Computed values

According to r2SCAN+D3(BJ), the (001) surface of Ti5In6 (space group Immm) (6.6 Å film) has a work function Φ of 4.0 eV.

According to r2SCAN+rVV10, trigonal SnPtS3Te (space group #156) (remark: doubtful) has an average DOS within approximately ±0.4 eV of the Fermi level of 0.239 states/eV per atom.

At the DFT-LDA level, cubic Ti3VN4 (space group #221) (remark: doubtful) shows a formation energy per atom of -2.0 eV/atom.

According to PET-MAD-S 1.6 (machine-learned potential), a neutral vacant W site (site 1 of 2) in trigonal W2Mo3AlN6 (space group #156) (relative to the pure elements, supercell of 48 atoms) has a formation energy E_f of 0.3 eV.

According to r2SCAN meta-GGA, YBiC3N6 (space group R3c) has an E_mix (ref. Y2C3N6 and Bi2C3N6, both R-3c) of -3.470 meV per atom.

According to r2SCAN+D3(BJ), a two-dimensional crystal of monoclinic Nb2Mo3Se10 (space group #8) (1 monolayer) has a theoretical band-gap energy of 0.3 eV.

At the r2SCAN-L level, orthorhombic WMo2Ge6 (space group #69) (remark: doubtful: it includes the strain energy of another functional's geometry) shows a formation energy per atom of 0.0 eV/atom.

At the TM level, SnGeS2Se2 (space group Cm) (remark: doubtful: differences from other cells or methods may come from unequal k-meshes, smearings or other settings) shows a CBM effective mass of 0.40 m0.

According to HLE16, the (110) surface plane of triclinic RbSnCl2I (space group #2) (t_film = 13.8 Å) has an EA of 4.1 eV.

At the r2SCAN+rVV10 level, Ru4Co5Ir3 (space group C2) (remark: doubtful: it includes the strain energy of another functional's geometry) shows a formation energy per atom of 0.2 eV/atom.

At the BEEF-vdW level, tetragonal Ag4CuAuV2Te8 (space group #119) shows a strong optical absorption onset E_onset at 10 μm⁻¹ of 1.153 eV, a power reflection coefficient at 589 nm of 31.05 %, a refractive index n (λ = 589 nm) of 2.688, an extinction coefficient at 589 nm of 1.411, a refractive index n (λ = 193 nm) of 1.886 and an extinction coefficient at 193 nm of 1.867.

According to r2SCAN meta-GGA, a neutral Mn antisite on the As site (site 2 of 2) in tetragonal MnHfAs2O8 (space group #119) (36-site supercell) (remark: not the ground state) has a mean outward NN displacement Δr around the defect of 0.016 Å and a maximum host-atom displacement Δr_max of 0.035 Å.